{"formula": "BaCu2P4", "sg": "Fddd", "xc": "DFT-r2SCAN", "bulk modulus [GPa]": 81}